Sr5NbN5 (space group Pbcm), at a temperature of 600 K
functional: r2SCAN
lattice thermal conductivity along the a axis: 1.4 W/(m K)
κL along b: 1.5 W/(m K)
κ_lat (c axis): 1.7 W/(m K)

BaCa(SeO4)2 (space group R-3)
functional: r2SCAN
remark: without LO-TO splitting
top zone-centre optical mode: 896 1/cm